With DFT-HSE06, we obtain for Hf1 O3 Sn1 in R-3 (-1.5% equibiaxial strain in (0001)) a calculated minimum direct band gap of 4.016 eV.
With DFT-PBE, we obtain for Hf1 O8 Ti1 Zr2 in Cm (+1.5% equibiaxial strain in (010)) a calculated band gap of 2.88 eV.